Cmcm YGe(010) on Im-3m W(111) by r2SCAN+rVV10 → ideal work of separation (W_sep) 3.40 J/m^2, shortest interfacial contact distance 2.58 Å, work function of the film minus that of the substrate -1.64 eV
Pm-3m HoTl(110) on F-43m ZrCoBi(110) by r2SCAN+rVV10 (remark: this method failed a lab check: work of separation) → ideal work of separation (W_sep) 2.13 J/m^2
Ta₂C(011̄2) with an Y(0001) overlayer by r2SCAN+rVV10 → separation work 3.25 J/m^2, work of adhesion (limited to the metal's work of cohesion) 2.42 J/m^2, equilibrium wetting angle θeq 0 deg, interface distance d_int 2.00 Å
Ni₃S₂(101̄1) (R32) on top of AuSn₄(010) (Ccce) by r2SCAN+rVV10 → ideal work of separation (W_sep) 0.87 J/m^2, shortest interfacial contact distance 2.65 Å, work function of the film minus that of the substrate 0.33 eV